Within DFT (LDA), KLaHf2O6 [Amm2] (at 4 GPa) is found to have a theoretical energy band gap of 3.43 eV.